Calculated properties

r²SCAN+rVV10 predicts that monoclinic AgAuSe4 (P21/m, monoclinic) has a volume of 23.3 Å³ per atom.
r2SCAN gives cubic IrNaO6Ra2 (Fm-3m, cubic) a magnetization M of 0.00 μ_B/atom.